First-principles data

Calculations on Ti diffusion in the Σ9 symmetric tilt grain boundary of fcc Al with (221) boundary plane and [11̄0] tilt axis with RPBE (remark: the same calculation in r2SCAN missed its lab check) yield a migration energy of the substitutional titanium–aluminum vacancy complex along [11̄0] of 1.13 eV, a migration energy of the substitutional titanium–aluminum vacancy complex along [114̄] of 1.13 eV, an activation energy for migration of the Ti interstitial or interstitialcy along [11̄0] of 0.63 eV and an activation energy for migration of the Ti interstitial or interstitialcy along [114̄] of 0.94 eV. With HSE06 ΔSCF on r2SCAN+rVV10 geometries, we obtain for a Si atom (bonded to H and 3 C) of intact adsorbed SiHMe3 on bare Si0.5Ge0.5(100), with buckled dimers (p(2×2)) (coverage 0.82 per nm²) (remark: its lab check passed, but had no case like this; one random arrangement of the alloy; less sure, as electrons probably drifted into a level that the hole pulls down) an EB(Si 2p3/2) (adsorbate-free surface E_vac = 0, calibrated to one experimental line) of 105.91 eV and a silicon 2p3/2 core-electron binding energy shift (ΔCEBE) from the same level in the substrate of 1.68 eV. With r²SCAN, we obtain for a Ga atom (bonded to 4 O; to 5 O without the defect; 2.30 Å from the defect) at an O vacancy (charge 0; the missing O was bonded to 3 Ga; nearest metals Ga at 1.5 Å, Ga at 1.6 Å, Ga at 2.3 Å, In at 3.5 Å and Ga at 3.7 Å) in In-Ga-O in the amorphous phase (In:Ga at. ratio 1:5) (remark: such values missed their lab check; a learned potential made the glass) a ⁷¹Ga C_Q of 23.6 MHz and a quadrupolar asymmetry of 0.64. With r2SCAN ΔSCF on r2SCAN+rVV10 geometries, we obtain for a surface Hf atom (bonded to 6 O, and to N of the adsorbate; 1.0 Å below the adsorbate-free surface's top heavy atom; one of 2 alike) beside intact adsorbed Hf(NMe2)4 on hydroxylated monoclinic HfO2(001), with 7.6 bridging OH per nm² (coverage 0.95 per nm²) (remark: its lab check passed, but had no case like this; its calibration, in a metal, may not carry over; at best metastable, as a reacted form is lower; less sure for a transition metal in a compound) an EB(Hf 4f7/2) (adsorbate-free surface E_vac = 0, calibrated to one experimental line) of 21.24 eV. Calculations on the band of the Si-O stretch of OH bonded to Si (the lower in wavenumber of 2 such; 3 modes per cell) at the reacting site after the step Ge-O-H* + HfCl4 → Ge-O-HfCl3* + HCl (earlier: GeCl4 binds at O-H and loses Cl as HCl, then H2O replaces the grafted group's Cl with OH, releasing HCl (three times)) on low-cristobalite SiO₂(101) (single-silanol coverage: 4.9 nm⁻²) (1.6 nm² surface cell) with r2SCAN+rVV10 (remark: such values missed their lab check in r2SCAN+rVV10; the product may have lower forms) yield a lower end of the band's harmonic frequency range of 900 cm-1, a harmonic wave number of the uppermost mode in the band of 950 cm-1, a harmonic wavenumber ν̃ probed by a surface-normal electric field of 922 cm-1 and a harmonic vibrational wavenumber for polarisation in the surface plane of 908 cm-1. Calculations on the band of the Mo-Cl stretch of Cl bonded to Mo (one mode per cell) at the reacting site after the step Si-H* + MoOCl4 → Si-MoOCl3* + HCl on 2×1-reconstructed (100) face of silicon with one hydrogen atom chemisorbed on every dimer atom (1.2 nm² surface cell) with GGA-PBEsol (remark: the product may have lower forms) yield an ω_harm of 398 cm-1. With PBEsol on r2SCAN geometries, we obtain for vacancy-mediated Nb diffusion in hafnium diboride (HfB₂) (space group P6/mmm, #191) (substituting for Hf, as a complex with a vacant Hf site) (remark: not checked against measurements; activation energies built on it missed their lab check) a barrier to migration parallel to the (001) plane of 7.24 eV, an upper-bound activation energy for migration in three dimensions of 9.15 eV and an energy of the highest solute–vacancy exchange transition state above the lowest-energy solute–vacancy pair of 7.24 eV. With r2SCAN+rVV10//rev-vdW-DF2, we obtain for SiH3Cl adsorbed on Si-terminated Mo3Si(110) precovered with 3.7 N(CH3)2 per nm² (1.35 nm² cell) (remark: the same calculation in rev-vdW-DF2 missed its lab check on clean surfaces; an adsorbed state may be short-lived; the search may have missed a lower arrangement of the layer) a surface binding energy of the adsorbate, Eb (negative if bound) of -1.44 eV and an adsorption energy difference from the bare surface (positive if weaker) of 0.25 eV. With r2SCAN on r2SCAN+rVV10 geometries, we obtain for a Ti atom (bonded to 4 F, and to 3 O of the surface) of intact adsorbed TiF4 on bare α-Al2O3(0001) (coverage 0.73 per nm²) (remark: partly dissociated, with a bond stretched by over 18%; less sure, as electrons probably drifted into a level that the hole pulls down) a q_Bader(Ti) with the core hole (hole charge included) of 2.15 e and an adsorbate Bader electron gain in the core-hole state (overstates charge transfer) of 0.87. With r2SCAN+rVV10, we obtain for the ligand transfer F* + Sn(acac)2 → acac* + SnF(acac), which hands acac to the added Hf atom (originally bonded to 6 F) on HfF4(100) with one added HfF4 unit (1.52 nm² cell) an interatomic O-Hf distance in the activated complex (bond made by the reaction) of 2.03 Å, an interatomic Sn-F distance in the activated complex (bond made by the reaction) of 2.44 Å, a Sn-O distance at the transition state, a bond that the reaction breaks, shorter of two of 2.25 Å, a r‡(Sn-O), longer of two cleaved bonds of 2.87 Å, a F-Hf separation at the saddle point (bond broken in the reaction) of 1.97 Å and a lower bound on the barrier's imaginary frequency along the reaction coordinate at the transition state of 54 cm-1. Calculations on breaking of the Sn-O bond of SnF₃-OSi(OH)₃ by water in aqueous solution (a model cluster for tin silicate) (hydrolysis in pure water, 3 additional explicit water molecules) with ωB97M-V/SMD//B3LYP-D4 (remark: this method missed its lab check; the change with temperature is unreliable; the metal has fewer neighbors than in many solids, so may react far more easily than its film; the metal may hold too few waters; ωB97M-V's barriers on metals are below measured ones; forms with a further bridge, which can be much lower, were left out) yield a Δ‡G at 80 °C (greatest increase from the reactants or any preceding local minimum) of 61.4 kJ/mol, a log10 of the per-bond transition state theory rate in s⁻¹ at 80 °C in pure H2O of 3.8, a Δ‡G at 160 °C (greatest increase from the reactants or any preceding local minimum) of 61.5 kJ/mol and a log10 of the per-bond transition state theory rate in s⁻¹ at 160 °C in pure H2O of 5.5. Calculations on an N vacancy near the interface of Al2O3 on Al0.25Ga0.75N(0001) (0.9 Å into the Al0.25Ga0.75N from interface 2, the N face, (000-1), of Al0.25Ga0.75N against Al2O3, at a site bonded to 1 Al + 3 Ga) with HSE (remark: one site in one model; this method missed its lab check) yield a U_eff = E(q+1) + E(q−1) − 2E(q) at q = +1 of 2.66 eV and a U_eff = E(q+1) + E(q−1) − 2E(q) at q = 0 of 0.39 eV.